Computed values

Task: estimate the transition-state theory on RPBE with PBEsol's prefactor result for a single Hf adatom on Rh(110) (remark: the same calculation in r2SCAN+rVV10 missed its lab check on barriers; the adatom is metastable, as it's lower once it enters or rearranges the surface).
Answer: site-to-site jump frequency per path along the second-easiest direction at 25 °C 5.8e-16 s⁻¹, site-to-site jump frequency per path along the second-easiest direction at 100 °C 1.8e-10 s⁻¹, site-to-site jump frequency per path along the second-easiest direction at 250 °C 0.00033 s⁻¹ and site-to-site jump frequency per path along the second-easiest direction at 400 °C 0.96 s⁻¹

Task: estimate the transition-state theory on HSE06//r²SCAN+rVV10 result for a lone Na ad-atom directly on GaN(10-10), with no layer in between (remark: the same calculation in r2SCAN+rVV10 missed its lab check on barriers; the prefactor is assumed, and may be tenfold off).
Answer: site-to-site jump frequency per path along the second-easiest direction at 25 °C 0.039 s⁻¹, site-to-site jump frequency per path along the second-easiest direction at 100 °C 35 s⁻¹, site-to-site jump frequency per path along the second-easiest direction at 250 °C 88000 s⁻¹ and site-to-site jump frequency per path along the second-easiest direction at 400 °C 7.2e+06 s⁻¹